Relaxed structures from a DFT study of interstitial Si in Ge4SeS3 (P-1)

They can include metastable forms and reference structures, such as a clean host or a free molecule. Learned potentials proposed many of the starting structures, and made any amorphous part.

A periodic cell (Ge32S24Se8Si, charge +2), relaxed in r2SCAN+rVV10 with forces of up to 0.13 eV/Å left:
65
Lattice="2.3529 -11.3034 -0.0003 -11.5463 -0.0593 -0.0006 -3.515 2.8268 -10.6645" pbc="T T T"
Ge -4.703 -4.278 -9.974
Ge -2.562 -1.545 -9.858
Ge -1.008 -7.581 -9.389
Ge -6.806 -7.387 -9.415
Ge -8.065 -1.74 -9.421
Ge -11.497 1.006 -9.361
Ge -5.764 1.096 -9.378
S -12.512 -5.2 -9.283
Ge -10.08 -4.681 -9.318
S -4.908 -1.949 -9.292
S -9.177 -7.881 -9.082
S -3.404 -7.785 -9.08
S -6.946 -4.977 -9.068
S -10.417 -2.276 -9.12
S -13.926 0.731 -9.08
S -8.141 0.679 -9.078
Si -2.615 -4.02 -8.425
S -10.982 0.552 -7.015
S -5.238 0.683 -7.014
Se -6.288 -7.755 -6.928
Se -0.56 -7.752 -6.869
S -9.746 -5.062 -6.95
Se -1.77 -2.307 -6.942
Se -7.619 -2.109 -6.924
S -3.711 -5.066 -6.78
Ge -10.731 -1.864 -6.765
Ge -5.122 -1.704 -6.775
Ge -3.721 -7.552 -6.702
Ge -9.55 -7.485 -6.717
Ge -7.369 -4.647 -6.686
Ge -8.603 1.002 -6.7
Ge -2.837 0.995 -6.689
Ge -1.853 -4.408 -5.399
Ge -9.856 -9.609 -4.061
Ge -4.165 -9.491 -3.989
Ge -7.656 -6.822 -4.036
Ge -8.877 -1.144 -3.963
Ge -1.818 -6.806 -3.942
Ge -10.975 -3.948 -3.862
Ge -5.489 -3.838 -3.93
Ge -3.143 -0.977 -3.936
Se -12.153 -0.832 -3.752
Se -6.367 -0.717 -3.765
S -7.489 -9.219 -3.718
S -1.745 -9.164 -3.708
Se -10.894 -6.458 -3.701
Se -5.174 -6.348 -3.739
S -8.629 -3.569 -3.63
S -3.073 -3.413 -3.57
S 1.2 -9.228 -1.68
S -4.597 -9.161 -1.618
S -8.022 -6.406 -1.636
S -2.337 -6.284 -1.581
S -5.821 -3.492 -1.559
S -9.251 -0.709 -1.602
S -3.51 -0.626 -1.566
S -0.011 -3.485 -1.475
Ge -6.995 -9.577 -1.345
Ge -1.206 -9.524 -1.348
Ge -10.333 -6.929 -1.26
Ge -8.175 -3.991 -1.271
Ge -4.751 -6.763 -1.247
Ge -11.621 -1.049 -1.246
Ge -5.913 -1.046 -1.243
Ge -2.406 -3.882 -1.076

A periodic cell (Ge32S24Se8Si, charge +2), relaxed in r2SCAN+rVV10:
65
Lattice="2.3529 -11.3034 -0.0003 -11.5463 -0.0593 -0.0006 -3.515 2.8268 -10.6645" pbc="T T T"
Si -3.248 -1.195 -10.047
Ge -6.848 -7.424 -9.401
Ge -1.111 -7.399 -9.439
Ge -4.55 -4.599 -9.387
Ge -7.993 -1.817 -9.397
Ge -10.277 -4.807 -9.272
Ge -12.523 -1.207 -9.312
Ge -10.981 0.991 -9.287
Ge -5.817 1.113 -9.329
S -2.862 0.783 -9.186
S -3.49 -7.778 -9.078
S -12.674 -5.027 -9.105
S -4.876 -2.159 -9.066
S -9.211 -7.921 -9.039
S -6.93 -5.022 -9.037
S -8.249 0.599 -9.023
S -10.311 -2.436 -8.891
S -4.014 -4.93 -7.025
Se -1.728 -2.063 -7.026
Se -6.349 -7.813 -6.907
Se -0.604 -7.789 -6.941
S -9.697 -5.192 -6.859
Se -7.594 -2.194 -6.891
S -10.967 0.607 -6.902
S -5.443 0.778 -6.916
Ge -1.643 -4.596 -6.786
Ge -9.615 -7.672 -6.656
Ge -3.847 -7.352 -6.694
Ge -3.044 0.996 -6.719
Ge -7.263 -4.713 -6.643
Ge -8.568 0.972 -6.604
Ge -10.85 -1.78 -6.439
Ge -5.204 -1.571 -6.422
Ge -10.798 -4.212 -4.739
Ge -9.916 -9.594 -3.956
Ge -4.164 -9.488 -3.965
Ge -7.699 -6.822 -3.973
Ge -1.954 -6.737 -3.968
Ge -5.309 -3.884 -3.988
Ge -8.924 -1.123 -3.939
Ge -3.112 -1.082 -3.905
Se -10.963 -6.537 -3.783
S -8.662 -3.551 -3.795
Se -6.387 -0.73 -3.771
S -1.797 -9.138 -3.659
Se -5.195 -6.398 -3.74
S -2.935 -3.493 -3.673
Se -12.136 -0.868 -3.721
S -7.552 -9.215 -3.643
S -4.62 -9.215 -1.588
S 1.137 -9.133 -1.577
S -8.086 -6.37 -1.604
S -2.366 -6.309 -1.587
S -5.819 -3.548 -1.609
S -9.249 -0.753 -1.557
Ge -8.207 -3.974 -1.482
S -0.132 -3.512 -1.452
S -3.497 -0.662 -1.543
Ge -6.998 -9.621 -1.291
Ge -1.262 -9.522 -1.296
Ge -10.46 -6.772 -1.282
Ge -2.63 -3.907 -1.321
Ge -5.868 -1.116 -1.273
Ge -4.716 -6.798 -1.248
Ge -11.637 -1.059 -1.211

A periodic cell (Ge72S54Se18Si, charge +4), relaxed in r2SCAN+rVV10:
145
Lattice="6.8548 8.5378 -10.6638 6.9353 8.5062 10.6651 10.3842 -8.4173 -10.6642" pbc="T T T"
Ge 14.545 1.226 -17.41
Ge 13.161 4.695 -14.762
Ge 14.106 -0.961 -14.655
Ge 16.366 1.95 -14.666
Ge 18.858 4.903 -14.629
Se 13.254 2.168 -14.452
S 16.533 -0.51 -14.379
Se 18.908 2.331 -14.351
S 15.517 5.072 -14.375
S 21.228 5.16 -14.295
S 12.641 5.018 -12.398
S 13.779 -0.597 -12.287
S 10.345 2.193 -12.281
S 16.088 2.247 -12.296
S 18.37 5.078 -12.26
S 11.492 -3.434 -12.216
Ge 10.271 4.573 -12.178
Ge 15.976 4.679 -11.989
Ge 11.398 -1.008 -11.944
Ge 13.705 1.828 -11.937
Ge 18.318 7.487 -11.879
Ge 10.358 6.881 -10.662
Ge 10.267 -7.159 -9.918
Ge 9.291 -1.652 -9.441
Ge 15.073 -1.628 -9.416
Ge 11.599 1.219 -9.354
Ge 8.174 3.842 -9.386
Ge 19.671 4.031 -9.388
Ge 13.833 4.064 -9.396
Ge 12.816 -4.543 -9.286
Ge 17.375 1.195 -9.346
S 8.227 6.408 -9.324
Ge 16.142 6.84 -9.343
Ge 22.045 6.871 -9.269
S 10.348 9.061 -9.318
S 10.408 -4.867 -9.114
S 12.716 -2.102 -9.09
S 9.224 0.776 -9.069
S 14.994 0.794 -9.08
S 17.286 3.606 -9.094
S 11.447 3.669 -9.096
S 19.64 6.44 -9.052
S 13.71 6.484 -9.053
S 16.08 9.255 -9.058
S 21.845 9.29 -9.102
Si 9.34 7.69 -8.024
S 7.523 -4.921 -7.027
S 6.359 0.708 -7.019
S 12.123 0.777 -7.008
S 16.7 6.416 -7.008
Se 7.726 8.99 -7.012
S 13.322 -4.8 -6.857
Se 9.796 -2.08 -6.937
Se 15.581 -2.013 -6.948
Se 8.555 3.638 -6.888
Se 14.342 3.645 -6.934
S 5.105 6.329 -6.854
Se 13.141 9.313 -6.91
Se 18.99 9.29 -6.946
Ge 9.895 -4.607 -6.752
S 10.705 6.584 -6.784
Ge 6.536 -1.703 -6.748
Ge 12.3 -1.643 -6.72
Ge 8.718 1.075 -6.694
Ge 14.495 1.123 -6.717
Ge 5.33 3.915 -6.691
Ge 16.851 4.013 -6.732
Ge 11.023 4.058 -6.746
Ge 13.228 6.824 -6.717
Ge 19.088 6.762 -6.699
Ge 15.68 9.68 -6.69
Ge 9.854 10.012 -5.756
Ge 7.153 6.781 -5.665
Ge 8.538 -1.057 -4.024
Ge 5.045 1.87 -3.994
Ge 10.878 1.882 -3.967
Ge 15.432 7.515 -3.964
Ge 17.674 10.266 -4.01
Ge 14.224 13.209 -4.011
Ge 14.227 -0.971 -3.937
Se 5.253 -0.68 -3.866
Ge 16.607 1.911 -3.93
Ge 13.06 4.646 -3.904
Ge 18.805 4.691 -3.935
Ge 9.677 7.509 -3.888
Ge 7.289 4.588 -3.821
Ge 11.92 10.3 -3.819
S 16.642 13.513 -3.803
Se 11.02 -0.632 -3.723
S 7.417 2.211 -3.654
S 18.967 2.269 -3.692
Se 3.999 4.96 -3.691
Se 9.782 5.004 -3.668
Se 15.569 5.005 -3.677
S 17.798 7.882 -3.658
Se 14.391 10.69 -3.722
S 13.234 2.244 -3.607
S 12.028 7.909 -3.605
S 2.236 -0.636 -1.765
S 8.103 -0.652 -1.631
S 13.843 -0.597 -1.552
S 4.55 2.162 -1.61
S 10.332 2.189 -1.599
S 14.948 7.88 -1.592
S 13.758 13.534 -1.624
Ge 5.777 -1.11 -1.453
S 16.101 2.242 -1.492
S 6.858 5.029 -1.503
S 12.649 5.054 -1.538
S 9.163 7.839 -1.547
S 11.475 10.723 -1.508
Ge 2.184 1.841 -1.376
Ge 7.968 1.773 -1.294
Ge 11.355 13.164 -1.276
Ge 13.624 15.915 -1.322
Ge 13.659 1.804 -1.24
Ge 4.473 4.59 -1.201
Ge 10.287 4.599 -1.167
Ge 16.057 4.71 -1.189
Ge 6.796 7.427 -1.218
Ge 12.566 7.469 -1.235
Ge 14.898 10.277 -1.225
Ge 9.144 10.229 -1.1
Ge 11.615 1.155 1.235
Ge 10.465 6.795 1.223
Ge 5.998 1.104 1.276
Ge 8.191 3.93 1.312
Ge 13.941 3.991 1.274
Ge 12.791 9.637 1.296
S 8.09 6.365 1.543
S 13.859 6.413 1.55
S 5.792 3.512 1.611
S 11.559 3.57 1.58
S 10.393 9.221 1.562
S 12.717 12.074 1.596
S 7.528 9.187 3.645
S 8.699 3.54 3.669
Se 10.958 6.404 3.706
Se 9.763 12.042 3.747
Ge 11.081 3.878 3.949
Ge 7.691 6.782 3.896
Ge 9.896 9.535 3.926
Ge 5.334 3.897 3.981
Ge 9.722 7.35 6.454
Se 6.376 7.815 6.894

A periodic cell (Ge32S24Se8Si, charge +4), relaxed in r2SCAN+rVV10 with forces of up to 0.11 eV/Å left:
65
Lattice="2.3529 -11.3034 -0.0003 -11.5463 -0.0593 -0.0006 -3.515 2.8268 -10.6645" pbc="T T T"
Ge -4.931 -4.648 -10.228
Ge -13.832 -1.433 -10.203
Ge -8.036 -1.735 -9.463
Ge -6.909 -7.443 -9.437
Ge -1.177 -7.378 -9.439
S -12.908 -4.892 -9.276
Ge -10.319 -4.595 -9.334
Ge -11.5 1.032 -9.343
Ge -5.749 1.006 -9.328
S -7.098 -5.025 -9.239
S -13.921 0.741 -9.156
S -9.244 -7.876 -9.094
S -3.496 -7.859 -9.141
S -10.399 -2.208 -9.122
S -8.162 0.685 -9.141
S -4.281 -2.517 -9.034
Si -2.764 -3.725 -8.088
Se -6.325 -7.734 -6.961
S -9.787 -5.012 -6.999
Se -7.614 -2.1 -6.96
S -10.989 0.579 -7.002
Se -0.61 -7.685 -6.934
S -5.264 0.759 -6.943
Ge -3.763 -7.593 -6.753
Ge -7.386 -4.622 -6.799
Ge -9.615 -7.433 -6.74
S -3.798 -4.99 -6.718
Se -1.705 -2.223 -6.732
Ge -10.62 -1.822 -6.737
Ge -8.635 1.04 -6.72
Ge -2.866 1.055 -6.729
Ge -5.318 -1.508 -6.052
Ge -1.757 -4.479 -5.385
Ge -9.876 -9.578 -4.069
Ge -7.65 -6.812 -4.062
Ge -4.144 -9.479 -4.032
Ge -1.733 -6.906 -3.959
Ge -8.897 -1.131 -3.991
Ge -10.91 -3.995 -3.923
Ge -5.424 -3.888 -3.912
Ge -3.073 -1.023 -3.889
S -1.697 -9.265 -3.75
S -7.511 -9.207 -3.755
Se -5.144 -6.366 -3.767
Se -10.834 -6.49 -3.745
S -8.601 -3.561 -3.684
Se -12.118 -0.814 -3.746
Se -6.38 -0.699 -3.721
S -2.986 -3.487 -3.536
S -4.61 -9.183 -1.671
S 1.202 -9.208 -1.649
S -8.008 -6.396 -1.645
S -9.233 -0.685 -1.638
S -2.335 -6.34 -1.534
S -5.718 -3.572 -1.539
S -0.006 -3.444 -1.512
S -3.414 -0.744 -1.513
Ge -7.007 -9.558 -1.381
Ge -1.166 -9.64 -1.408
Ge -4.802 -6.806 -1.266
Ge -8.092 -3.999 -1.345
Ge -10.341 -6.874 -1.245
Ge -2.393 -3.905 -1.158
Ge -11.59 -0.97 -1.247
Ge -5.762 -1.168 -1.015

A periodic cell (Ge72S54Se18Si, charge +4), relaxed in r2SCAN+rVV10:
145
Lattice="6.8548 8.5378 -10.6638 6.9353 8.5062 10.6651 10.3842 -8.4173 -10.6642" pbc="T T T"
Se 17.757 0.947 -17.595
Ge 14.629 1.058 -17.385
Ge 16.66 4.122 -15.964
Ge 14.302 -0.918 -14.632
Ge 13.011 4.719 -14.544
Ge 16.579 1.776 -14.434
Se 13.238 2.224 -14.36
Ge 18.956 4.713 -14.44
S 16.677 -0.592 -14.267
S 21.289 5.092 -14.263
S 15.419 5.129 -14.15
S 11.514 -3.408 -12.294
S 13.783 -0.592 -12.248
S 10.325 2.278 -12.247
S 12.613 5.075 -12.208
Ge 11.436 -1 -12.076
S 16.118 2.198 -12.127
S 18.439 5.069 -12.129
Ge 10.202 4.7 -11.947
Ge 12.554 7.469 -11.858
Ge 13.698 1.826 -11.849
Ge 18.312 7.514 -11.849
Ge 16.105 4.584 -11.692
Ge 9.278 -1.33 -10.26
Ge 10.367 -7.265 -9.406
Ge 15.088 -1.614 -9.422
Ge 8.145 4.017 -9.386
Ge 13.913 4.016 -9.36
Ge 19.711 4.038 -9.388
Ge 21.982 6.861 -9.358
S 10.18 -4.726 -9.263
Ge 12.752 -4.409 -9.338
Ge 11.676 1.175 -9.349
Ge 17.425 1.157 -9.323
Ge 10.45 6.829 -9.314
Ge 16.232 6.814 -9.307
S 9.269 0.829 -9.158
S 12.671 -2.037 -9.105
S 15.027 0.784 -9.054
S 11.553 3.585 -9.051
S 17.326 3.59 -9.067
S 19.612 6.459 -9.055
S 10.317 9.25 -9.062
S 16.11 9.219 -9.056
S 21.837 9.323 -9.091
S 8.063 6.445 -9.035
S 13.839 6.429 -9.04
Si 8.769 -3.652 -8.052
S 13.233 -4.854 -6.996
S 12.163 0.7 -6.992
S 5.189 6.401 -6.993
S 10.971 6.399 -6.963
S 16.759 6.408 -6.965
Se 15.54 -2.019 -6.926
S 6.367 0.771 -6.938
Se 8.635 3.568 -6.91
Se 14.402 3.622 -6.89
Se 20.162 3.664 -6.893
Se 13.207 9.284 -6.889
Se 19.017 9.327 -6.927
S 7.719 -4.929 -6.703
Se 9.829 -2.15 -6.705
Ge 12.44 -1.701 -6.735
Ge 8.763 1.02 -6.742
Ge 14.538 1.089 -6.681
Ge 5.348 3.984 -6.678
Ge 11.128 3.994 -6.694
Ge 16.916 4.002 -6.693
Ge 7.549 6.812 -6.675
Ge 13.336 6.763 -6.686
Ge 19.133 6.787 -6.683
Ge 15.725 9.641 -6.696
Ge 9.892 9.693 -6.718
Ge 6.285 -1.487 -6.1
Ge 5.066 1.923 -3.994
Ge 10.789 1.886 -3.974
Ge 16.625 1.883 -4.027
Ge 13.1 4.607 -4.032
Ge 18.861 4.67 -4.011
Ge 15.456 7.546 -3.994
Ge 17.65 10.38 -3.956
Ge 14.263 13.199 -3.952
Ge 8.476 -0.952 -3.86
Ge 14.257 -1.046 -3.948
Ge 7.309 4.613 -3.94
Ge 9.679 7.524 -3.904
Ge 11.912 10.283 -3.891
Se 5.171 -0.639 -3.761
Se 15.586 5.029 -3.764
Se 10.968 -0.646 -3.696
S 7.437 2.205 -3.652
S 13.189 2.227 -3.72
S 18.983 2.271 -3.692
Se 4.042 4.989 -3.715
Se 9.818 4.997 -3.696
S 17.796 7.95 -3.703
Se 14.419 10.672 -3.688
S 16.635 13.579 -3.658
S 12.066 7.868 -3.574
Se 8.683 10.615 -3.613
S 2.313 -0.643 -1.607
S 13.84 -0.616 -1.574
S 4.564 2.155 -1.62
S 10.303 2.184 -1.599
S 16.102 2.21 -1.644
S 6.886 4.989 -1.552
S 13.814 13.543 -1.561
S 8.057 -0.636 -1.529
S 12.574 5.08 -1.534
S 9.211 7.804 -1.517
S 14.901 7.955 -1.511
S 11.54 10.67 -1.504
Ge 13.732 1.77 -1.419
Ge 2.174 1.777 -1.331
Ge 7.915 1.803 -1.275
Ge 16.09 4.612 -1.305
Ge 4.511 4.554 -1.226
Ge 10.132 4.565 -1.2
Ge 6.814 7.39 -1.212
Ge 12.458 7.549 -1.222
Ge 14.897 10.461 -1.188
Ge 11.452 13.101 -1.208
Ge 13.747 15.958 -1.219
Ge 9.171 10.218 -1.11
Ge 13.595 3.96 0.381
Ge 11.618 1.102 1.249
Ge 5.84 1.132 1.297
Ge 8.184 3.929 1.332
Ge 10.465 6.834 1.276
Ge 12.775 9.633 1.357
S 11.476 3.523 1.463
S 5.775 3.542 1.62
S 8.102 6.357 1.615
S 10.392 9.241 1.627
S 12.707 12.055 1.614
S 14.215 6.074 1.651
S 8.77 3.504 3.68
S 7.544 9.181 3.705
Se 10.898 6.419 3.767
Ge 11.157 3.888 3.892
Ge 5.245 3.875 3.975
Ge 7.683 6.777 3.99
Ge 9.909 9.557 4.007
Ge 9.569 7.431 6.686
Se 6.361 7.779 6.953

A periodic cell (Ge32S24Se8Si, charge +4), relaxed in r2SCAN+rVV10 with forces of up to 0.11 eV/Å left:
65
Lattice="2.3529 -11.3034 -0.0003 -11.5463 -0.0593 -0.0006 -3.515 2.8268 -10.6645" pbc="T T T"
Ge -6.833 -7.38 -9.397
Ge -8.037 -1.801 -9.383
Ge -2.324 -1.713 -9.427
S -3.252 -7.993 -9.333
Ge -12.315 -7.43 -9.349
Ge -10.294 -4.599 -9.314
Ge -4.583 -4.615 -9.295
Ge -5.617 0.75 -9.279
Ge -11.495 1.074 -9.318
S -12.688 -5.058 -9.073
S -6.981 -4.978 -9.057
S -10.416 -2.185 -9.084
S -4.676 -2.167 -9.052
S -8.042 0.622 -9.074
S -13.901 0.652 -9.11
S -9.224 -7.834 -9.029
Se -6.387 -7.782 -6.917
Se -0.626 -7.749 -6.898
S -9.808 -5.011 -6.933
S -4.075 -4.889 -6.92
Se -7.549 -2.136 -6.866
Se -1.763 -2.11 -6.946
S -10.918 0.621 -6.948
S -5.192 0.675 -6.949
Ge -2.804 1.029 -6.752
Ge -9.647 -7.393 -6.665
Ge -7.417 -4.663 -6.658
Ge -1.679 -4.638 -6.687
Ge -10.761 -1.835 -6.729
Ge -5.051 -1.761 -6.668
Ge -8.498 1.015 -6.687
Ge -4.14 -7.122 -5.996
Ge -9.675 -9.674 -4.565
Ge -2.974 -1.204 -4.369
Ge -4.268 -9.518 -3.955
Ge -7.793 -6.743 -3.962
Ge -10.964 -4.015 -4.04
Ge -5.348 -3.772 -3.973
Ge -8.733 -1.204 -4.043
Se -12.015 -0.882 -3.969
Ge -1.908 -6.604 -3.927
S -7.495 -9.158 -3.752
S -1.896 -9.029 -3.812
Se -5.244 -6.319 -3.72
S -2.937 -3.506 -3.712
Se -10.929 -6.498 -3.565
S -8.622 -3.589 -3.636
Se -6.304 -0.704 -3.566
S 0.957 -9.218 -1.761
S -3.477 -0.449 -1.757
S -4.669 -9.158 -1.57
S -5.736 -3.551 -1.558
S -0.031 -3.449 -1.589
Ge -11.496 -1.247 -1.643
S -9.31 -0.686 -1.594
Ge -1.604 -9.231 -1.515
S -8.023 -6.389 -1.541
S -2.315 -6.266 -1.546
Ge -7.107 -9.507 -1.364
Ge -8.143 -3.961 -1.255
Ge -2.493 -3.83 -1.337
Ge -4.662 -6.753 -1.117
Ge -10.336 -6.789 -0.993
Ge -5.85 -1.211 -1.008
Si 0.657 -11.081 -0.726

A periodic cell (Ge32S24Se8Si), relaxed in r2SCAN+rVV10 with forces of up to 0.13 eV/Å left:
65
Lattice="2.3529 -11.3034 -0.0003 -11.5463 -0.0593 -0.0006 -3.515 2.8268 -10.6645" pbc="T T T"
Ge -12.665 -7.378 -9.758
S -3.362 -8.098 -9.566
Ge -7.063 -7.401 -9.578
Ge -7.981 -1.93 -9.381
Ge -2.372 -1.739 -9.438
Ge -5.525 0.727 -9.377
Ge -11.463 0.995 -9.353
Ge -10.493 -4.644 -9.338
Ge -4.629 -4.833 -9.16
S -12.931 -5.013 -9.055
S -10.41 -2.24 -9.079
S -4.733 -1.917 -9.1
S -7.968 0.493 -9.143
S -13.848 0.615 -9.088
S -9.338 -7.902 -9.048
S -7.07 -5.043 -9.05
Si -4.187 -6.981 -7.919
Se -0.616 -7.776 -7.157
Se -6.229 -7.879 -7.149
S -9.908 -5.01 -6.983
S -10.827 0.608 -7.034
S -5.238 1.04 -6.967
Se -7.482 -2.232 -6.874
Se -1.719 -2.06 -6.931
S -4.384 -4.332 -6.804
Ge -4.895 -1.936 -6.751
Ge -8.402 0.882 -6.804
Ge -9.679 -7.362 -6.673
Ge -7.489 -4.743 -6.666
Ge -10.749 -1.802 -6.722
Ge -2.821 1.018 -6.742
Ge -1.952 -4.54 -6.648
Ge -2.969 -7.959 -6.073
Ge -9.909 -9.567 -4.003
Ge -11.089 -3.928 -3.984
Ge -8.853 -1.135 -3.986
Ge -3.118 -1.08 -4.011
Ge -4.11 -9.516 -3.879
Ge -7.712 -6.765 -3.931
Ge -5.361 -3.869 -3.915
Ge -1.926 -6.737 -3.805
Se -5.181 -6.395 -3.752
Se -12.134 -0.78 -3.764
Se -6.349 -0.748 -3.751
S -7.539 -9.174 -3.739
Se -10.926 -6.454 -3.741
S -8.728 -3.538 -3.645
S -2.979 -3.488 -3.634
S -1.761 -9.136 -3.48
S 1.191 -9.161 -1.614
S -0.027 -3.512 -1.613
S -9.246 -0.69 -1.619
S -3.51 -0.697 -1.647
S -4.624 -9.153 -1.539
S -8.089 -6.366 -1.549
S -5.81 -3.56 -1.546
Ge -7.029 -9.565 -1.372
S -2.37 -6.264 -1.447
Ge -8.204 -3.941 -1.271
Ge -2.426 -3.855 -1.275
Ge -11.605 -1.152 -1.297
Ge -5.861 -1.132 -1.264
Ge -1.199 -9.618 -1.169
Ge -10.474 -6.801 -1.215
Ge -4.742 -6.706 -1.228

A periodic cell (Ge32S24Se8Si), relaxed in r2SCAN+rVV10 with forces of up to 0.25 eV/Å left:
65
Lattice="2.3529 -11.3034 -0.0003 -11.5463 -0.0593 -0.0006 -3.515 2.8268 -10.6645" pbc="T T T"
Ge -2.35 -1.644 -9.585
Ge -6.829 -7.445 -9.479
Ge -1.07 -7.448 -9.463
Ge -10.245 -4.691 -9.409
Ge -4.516 -4.597 -9.423
Ge -8.009 -1.811 -9.369
Ge -11.478 1.013 -9.343
Ge -5.714 1.05 -9.305
S -9.209 -7.86 -9.152
S -12.634 -5.106 -9.201
S -3.45 -7.822 -9.079
S -6.913 -5.025 -9.148
S -10.404 -2.244 -9.127
S -4.707 -2.17 -9.09
S -8.101 0.609 -9.043
S -13.855 0.655 -8.997
Se -1.794 -2.147 -7.135
Se -6.345 -7.813 -6.968
Se -0.547 -7.793 -6.98
S -9.752 -5.058 -7.043
S -4.062 -4.972 -7.037
S -10.954 0.59 -7.003
S -5.188 0.638 -6.968
Ge -1.644 -4.663 -6.855
Se -7.556 -2.177 -6.869
Ge -9.573 -7.457 -6.796
Ge -7.368 -4.707 -6.765
Ge -10.856 -1.835 -6.783
Ge -3.857 -7.367 -6.711
Ge -5.039 -1.767 -6.705
Ge -8.585 0.963 -6.678
Ge -2.793 0.983 -6.64
Ge -0.535 -3.48 -4.564
Ge -4.147 -9.559 -3.981
Ge -9.993 -9.423 -4.001
Se -10.668 -6.882 -3.959
Ge -1.698 -6.867 -4.002
Ge -7.604 -6.708 -4.016
Ge -5.21 -3.962 -4.037
Ge -3.12 -1.12 -3.921
S -7.554 -9.107 -3.759
Se -5.038 -6.437 -3.774
Ge -9.056 -1.057 -3.839
Se -12.118 -1.042 -3.82
S -1.759 -9.24 -3.666
Se -6.477 -0.784 -3.714
S -2.827 -3.523 -3.52
S -8.873 -3.475 -3.388
Si -10.785 -4.32 -2.691
S -5.652 -3.536 -1.659
S 1.262 -9.373 -1.649
S -4.606 -9.19 -1.63
S -2.098 -6.357 -1.599
S -7.949 -6.33 -1.625
S -3.497 -0.708 -1.573
Ge -10.386 -6.46 -1.452
S -9.431 -0.525 -1.531
Ge -7.06 -9.413 -1.384
Ge -1.113 -9.579 -1.296
Ge -4.507 -6.794 -1.265
Ge -5.866 -1.141 -1.258
Ge -0.325 -0.636 -1.265
Ge -7.963 -3.994 -1.121
S -0.183 -3.147 -1.077
Ge -2.416 -3.967 -1.032

A periodic cell (Ge32S24Se8Si), relaxed in r2SCAN+rVV10 with forces of up to 0.10 eV/Å left:
65
Lattice="2.3529 -11.3034 -0.0003 -11.5463 -0.0593 -0.0006 -3.515 2.8268 -10.6645" pbc="T T T"
Si -10.492 -6.392 -9.913
Ge -1.243 -7.196 -9.481
Ge -8.339 -1.866 -9.457
Ge -2.282 -1.783 -9.397
Ge -5.913 1.226 -9.402
Ge -6.705 -7.579 -9.272
Ge -4.244 -4.721 -9.281
Ge -9.265 -4.404 -9.252
Ge -11.374 0.664 -9.334
S -1.655 -4.844 -9.101
S -4.629 -2.271 -9.136
S -10.737 -1.802 -9.135
S -13.82 0.565 -9.142
S -8.221 0.699 -9.056
S -9.241 -7.881 -8.977
S -3.941 -7.714 -9.04
S -6.999 -5.178 -8.966
S -5.197 0.667 -7.093
Se -0.702 -7.705 -7.02
S -9.811 -4.98 -6.964
Se -7.597 -2.197 -6.975
S -4.184 -4.979 -6.859
Se -1.882 -2.086 -6.877
S -11.027 0.686 -6.912
Ge -5.066 -1.754 -6.824
Ge -2.823 1.067 -6.816
Se -6.53 -7.846 -6.746
Ge -4.005 -7.411 -6.681
Ge -1.769 -4.632 -6.716
Ge -10.909 -1.743 -6.745
Ge -8.634 0.941 -6.688
Ge -9.748 -7.393 -6.636
Ge -7.424 -4.698 -6.561
Ge -3.944 -9.623 -4.248
Ge -8.778 -1.18 -4.118
Ge -1.889 -6.752 -4.012
Ge -11.127 -3.843 -3.971
Ge -5.305 -3.848 -3.977
Ge -3.077 -1.091 -3.986
Ge -9.935 -9.538 -3.949
Ge -7.701 -6.716 -3.862
Se -6.274 -0.817 -3.816
S -1.623 -9.168 -3.735
Se -10.951 -6.367 -3.741
Se -5.187 -6.392 -3.73
S -8.729 -3.554 -3.673
Se -12.116 -0.736 -3.736
S -7.511 -9.149 -3.575
S -2.94 -3.489 -3.636
S -4.381 -9.269 -1.824
S -9.165 -0.741 -1.664
Ge -6.603 -9.774 -1.566
S 1.186 -9.117 -1.593
S -2.273 -6.342 -1.614
S -5.799 -3.536 -1.603
S -0.034 -3.469 -1.59
S -3.461 -0.657 -1.598
S -8.07 -6.343 -1.503
Ge -1.214 -9.533 -1.324
Ge -4.583 -6.853 -1.334
Ge -8.176 -3.909 -1.301
Ge -2.428 -3.899 -1.263
Ge -10.45 -6.749 -1.232
Ge -11.627 -1.107 -1.222
Ge -5.845 -1.097 -1.248

A periodic cell (Ge32S24Se8Si, charge +1, atomic moments summing to 0.6 μB), relaxed in r2SCAN+rVV10 with forces of up to 0.15 eV/Å left:
65
Lattice="2.3529 -11.3034 -0.0003 -11.5463 -0.0593 -0.0006 -3.515 2.8268 -10.6645" pbc="T T T"
Ge -1.086 -7.408 -9.524
Ge -4.824 -4.464 -9.499
Ge -6.842 -7.387 -9.445
Ge -8.004 -1.809 -9.388
Ge -2.256 -1.798 -9.424
Ge -5.627 0.953 -9.401
Ge -11.402 0.991 -9.348
S -3.399 -7.934 -9.161
Ge -10.461 -4.633 -9.241
S -4.695 -2.018 -9.232
S -9.174 -7.891 -9.08
S -7.209 -4.976 -9.137
S -10.411 -2.212 -9.068
S -13.791 0.552 -9.067
S -8.033 0.609 -9.1
S -1.484 -5.048 -8.957
Si -2.659 -5.49 -7.101
S -4.556 -4.516 -7.102
Se -6.182 -7.751 -6.976
Se -0.53 -7.799 -7.003
S -10.852 0.637 -6.996
S -5.144 0.679 -7.042
S -9.94 -5.03 -6.945
Se -7.507 -2.157 -6.902
Ge -3.581 -7.803 -6.774
Se -1.701 -2.003 -6.793
Ge -4.945 -1.81 -6.798
Ge -9.6 -7.442 -6.72
Ge -7.507 -4.694 -6.735
Ge -10.713 -1.74 -6.694
Ge -8.476 1.032 -6.735
Ge -2.784 0.99 -6.695
Ge -1.532 -4.089 -5.467
Ge -9.836 -9.58 -4.002
Ge -4.118 -9.477 -4.014
Ge -7.666 -6.827 -3.975
Ge -5.501 -3.831 -3.98
Ge -8.757 -1.184 -3.97
Ge -3.056 -0.962 -3.974
Ge -1.851 -6.75 -3.9
Ge -10.886 -3.928 -3.911
Se -5.173 -6.342 -3.803
S -7.469 -9.229 -3.708
S -1.727 -9.126 -3.691
Se -10.881 -6.437 -3.744
S -2.994 -3.427 -3.681
Se -12.078 -0.788 -3.701
Se -6.285 -0.69 -3.742
S -8.451 -3.601 -3.649
S -4.592 -9.129 -1.647
S 1.195 -9.15 -1.624
S -8.017 -6.418 -1.561
S -2.305 -6.302 -1.568
S -5.718 -3.511 -1.591
S 0.039 -3.512 -1.614
S -9.18 -0.741 -1.602
S -3.445 -0.647 -1.603
Ge -6.966 -9.602 -1.347
Ge -1.202 -9.538 -1.323
Ge -4.73 -6.713 -1.308
Ge -8.09 -3.985 -1.255
Ge -10.397 -6.805 -1.247
Ge -2.329 -3.899 -1.246
Ge -11.537 -1.139 -1.219
Ge -5.816 -1.074 -1.239
